Calculated properties

formula	symmetry	system	theory	result
NbSTe	F-43m	-	mBEEF	density of states within about 0.4 eV of the Fermi level 0.625 states/eV per atom
Ba3Au2Zn2P4	P-3m1	-3% biaxial strain in the (0001) plane	r2SCAN	density of states within about 0.4 eV of the Fermi level 0.195 states/eV per atom; mean in-plane stress, positive in tension -3.837 GPa